Computed values

Formula & Symmetry & Functional & Remark & Result \\
\hline
CrB₄(101)/cubic ZnS(110) interface, fit 2 & - & r2SCAN+rVV10 & - & closest atomic contact across the interface 1.91 Å; dipole potential step across the interface 0.744 eV \\
Pt(111)/PdTe(0001) interface, fit 2 & - & r2SCAN+rVV10 & - & work of separation W_sep 2.24 J m⁻²; closest atomic contact across the interface 2.53 Å; contact potential difference V_CPD 0.942 eV \\
Fm-3m LiF(100) on Pm-3m ScF3(110), fit 2 & - & r2SCAN+rVV10 with HSE06 band edges & - & valence band discontinuity ΔE_v (positive if higher in the film) -0.313 eV; conduction band discontinuity ΔE_c (positive if higher in the film) 2.74 eV \\
NaCl(110)/Y₆WO₁₂(11-20) interface & - & r2SCAN+rVV10 & - & work of separation W_sep 0.701 J m⁻²; closest atomic contact across the interface 2.29 Å; dipole potential step across the interface 1.47 eV \\
SrSnO₃/Pb₀.₅Sr₀.₅ZrO₃ interface on a (001) LaInO₃ substrate & - & a dielectric-dependent hybrid + SOC & this method failed a lab check: barrier for electrons & conduction band discontinuity ΔE_c (positive if higher in the second layer) 1.77 eV \\
Ru(10-10)/BaSnO₃(100) interface & - & r2SCAN+rVV10 & - & closest atomic contact across the interface 2.15 Å; dipole potential step across the interface 0.588 eV \\
CaS(100)/MgO(100) heterointerface & - & r2SCAN+rVV10 with HSE06 band edges & - & valence band discontinuity ΔE_v (positive if higher in the film) 1.18 eV; conduction band discontinuity ΔE_c (positive if higher in the film) -2.11 eV \\
Zr₅Si₃O & P6₃/mcm, #193 & DFT (r2SCAN) & - & net spin moment 0.00 μ_B/atom \\
Fm-3m Ir(100) on Pnma SrHfO3(010), fit 3 & - & r2SCAN+rVV10 & this method failed a lab check: work of separation & work of separation W_sep 1.94 J m⁻² \\
FeAl₃Si₂(001)/ZnTe(100) interface & - & r2SCAN+rVV10 & this method failed a lab check: work of separation & work of separation W_sep 1.50 J m⁻² \\
tetragonal GeO₂(100)/hexagonal Si₃N₄(11-20) interface & - & r2SCAN+rVV10 & - & work of separation W_sep 1.91 J m⁻²; closest atomic contact across the interface 1.61 Å; dipole potential step across the interface -0.585 eV \\
La₂Y₂O₅(O₂) & P-3m1, #164 & hybrid DFT (HSE06) & - & calculated band gap E_g 4.76 eV \\
YPt₂(110) contact to GaSb(110) & - & r2SCAN+rVV10 with HSE06 band edges & this method failed a lab check: a barrier's change between two metals on one substrate & n-type SBH 0.600 eV; p-type SBH 0.0148 eV \\
MgI₂(0001)/RbSmSe₂(0001) heterointerface & - & r2SCAN+rVV10 with HSE06 band edges & 4f levels left out & valence band discontinuity ΔE_v (positive if higher in the film) -3.96 eV; conduction band discontinuity ΔE_c (positive if higher in the film) -2.33 eV \\
AgLaOS(001)/orthorhombic BaTiO₃(100) interface & - & r2SCAN+rVV10 & - & work of separation W_sep 1.30 J m⁻²; closest atomic contact across the interface 2.20 Å; dipole potential step across the interface 2.19 eV \\
ZrTiW₈ & P4/m, #83 & DFT (r2SCAN) & - & modulus of elasticity in shear 108 GPa; tensile modulus 283 GPa \\
BeB₁₂N₂ & R-3m, #166 & r2SCAN+rVV10 & - & density ρ 2.58 g/cc; decomposition energy (negative if stable) -75 meV atom⁻¹; crystal binding energy relative to isolated atoms 6.41 eV/atom \\
NbRh₃(110)/cubic ZnS(110) interface & - & r2SCAN+rVV10 & this method failed a lab check: work of separation & work of separation W_sep 2.71 J m⁻² \\
P63mc CdBr2(0001) [4H polytype] on P-1 In4Sn3O12(001) & - & r2SCAN+rVV10 & - & work of separation W_sep 0.265 J m⁻²; closest atomic contact across the interface 3.00 Å; dipole potential step across the interface -0.436 eV \\
Pnma CaZrO3(001) on Pnma LaScO3(001) & - & r2SCAN+rVV10 with HSE06 band edges & - & valence band discontinuity ΔE_v (positive if higher in the film) -0.363 eV; conduction band discontinuity ΔE_c (positive if higher in the film) -0.570 eV \\
LaOCl(001)/CaHI(001) heterointerface & - & r2SCAN+rVV10 with HSE06 band edges & - & valence band discontinuity ΔE_v (positive if higher in the film) -1.15 eV; conduction band discontinuity ΔE_c (positive if higher in the film) 0.537 eV \\
cubic CdS(110)/AlP(100) heterointerface & - & r2SCAN+rVV10 with HSE06 band edges & - & valence band discontinuity ΔE_v (positive if higher in the film) -0.372 eV; conduction band discontinuity ΔE_c (positive if higher in the film) -0.527 eV \\
Cmcm CaSO4(100) on I41/amd TbVO4(100) & - & r2SCAN+rVV10 with HSE06 band edges & 4f levels left out & valence band discontinuity ΔE_v (positive if higher in the film) -0.291 eV; conduction band discontinuity ΔE_c (positive if higher in the film) 3.47 eV \\
LiBr(110)/CuAlS₂(101) heterointerface, fit 3 & - & r2SCAN+rVV10 with HSE06 band edges & - & valence band discontinuity ΔE_v (positive if higher in the film) -2.37 eV; conduction band discontinuity ΔE_c (positive if higher in the film) 0.626 eV \\
In₀.₃₁₂₅Ga₀.₆₈₇₅As₀.₆₈₇₅P₀.₃₁₂₅/AlP₀.₁₈₇₅As₀.₈₁₂₅ interface on a (001) GaAs substrate & - & HSE06 + SOC & - & conduction band discontinuity ΔE_c (positive if higher in the second layer) 0.115 eV; valence band discontinuity ΔE_v (positive if higher in the first layer) 0.600 eV; calculated band gap of the first layer 1.24 eV; calculated band gap of the second layer 1.96 eV \\
NiTe₂(0001)/CuAlTe₂(110) interface & - & r2SCAN+rVV10 & this method failed a lab check: work of separation & work of separation W_sep 0.327 J m⁻² \\
SrCdAsF & P4/nmm, #129 & an estimate of the branch point (r2SCAN+rVV10) & - & branch-point energy relative to the valence band maximum -0.13 eV \\
cubic C(100)/SrMg₂N₂(10-11) heterointerface & - & r2SCAN+rVV10 with HSE06 band edges & - & valence band discontinuity ΔE_v (positive if higher in the film) -0.965 eV; conduction band discontinuity ΔE_c (positive if higher in the film) 1.39 eV \\
bilayer of Bi₂Se₃ & - & r2SCAN+rVV10 & - & interlayer normal stiffness 39.1 GPa/nm; shear stiffness K_s 17.7 GPa/nm; interlayer distance between facing atomic planes 2.81 Å \\
hexagonal BN(0001)/GaSb(110) interface & - & r2SCAN+rVV10 & - & work of separation W_sep 0.226 J m⁻²; closest atomic contact across the interface 3.55 Å; dipole potential step across the interface -0.209 eV \\
bcc W(110)/TiTc(110) interface & - & r2SCAN+rVV10 & - & work of separation W_sep 6.97 J m⁻²; closest atomic contact across the interface 2.63 Å; contact potential difference V_CPD 0.394 eV \\
Im-3m Fe(110) on Pnma LaGaO3(100) & - & r2SCAN+rVV10 & - & closest atomic contact across the interface 1.94 Å; dipole potential step across the interface 1.47 eV \\